Simulation summary

PBEsol gives neodymium antimonide in #139 an a-axis lattice constant of 4.467 Å, a cell parameter along the c axis of 6.304 Å, a mass density of 7.024 g/cm^3 and a mean nearest-neighbour (NN) spacing of 3.152 Å. PBEsol predicts that CuMnSeTe in #8 has an average volume per atom of 18.7 Å³/atom. PBEsol predicts that Fe in I4/mmm (-1.5% biaxial strain in the (001) plane, other dimensions held) has a magnetization M of 0.00 Bohr magnetons per atom. Measurements on Fe (bct, I4/mmm) find a saturation moment per atom of 2.2 μB (40 K, 0.8 nm film on MgO(001), Au capped, polarised neutron reflection). PBEsol gives SnSi2 in #156 a density of states within about 0.4 eV of the Fermi energy of 0.172 states/eV per atom. PBE predicts that HfZrN2 in #164 (remark: doubtful) has a density of states within about 0.2 eV of the Fermi energy of 0.297 states/eV per atom. PBEsol predicts that wurtzite magnesium telluride (-1% (0001) biaxial strain) has a calculated direct band gap of 2.262 eV. When unstrained MgTe (β, wurtzite, P63mc) is measured, the band gap is 3.49 eV (direct). PBE gives In3GaO6 in #146 (shear strain of +2.25% between the [0001] and [11-20] directions) an electron effective mass of 0.15 m_e. LDA predicts that Ta3Nb5 in #47 has a density of states within about 0.2 eV of the Fermi energy of 1.477 states/eV per atom. r²SCAN gives SnGeS3Se in #1 ((001) biaxial strain, ε_∥ = +3%, ε_⊥ = 0) a mean nearest-neighbour (NN) spacing of 2.286 Å, a shortest Se–neighbor distance in the first coordination shell of 2.364 Å and a largest Se–ligand distance in the first coordination shell of 2.549 Å. BLYP predicts that Bi7Sb in #160 (remark: doubtful: it relaxed to a cell whose proportions differ from the given one's by over 8%) has an average volume per atom of 42.2 Å³/atom. PBEsol gives BaMnSb2 in I4/mmm (+3% biaxial strain in the (001) plane, other dimensions held) a calculated electronic band gap of 0.00 eV. SevenNet-l3i5 (machine-learned potential) predicts that GeSiCSn in #156 (remark: doubtful: it includes the strain energy of another functional's geometry) has a formation energy of 0.47 eV atom⁻¹. PET-MAD-S 1.6 (machine-learned potential) predicts that CsAuCuCl3 in #40 (-1.6% axial strain in the [100] direction) has an average volume per atom of 28.6 Å³/atom. rev-vdW-DF2 gives SnGeSe2 in #31 (+3.6% (010) biaxial strain) an average volume per atom of 26.8 Å³/atom. HSE06@PBE predicts that AuSbSSe in #160 (under 2 GPa) has a calculated electronic band gap of 1.03 eV. r2SCAN+rVV10 gives HfPtS4 in #10 a calculated direct band gap of 1.206 eV.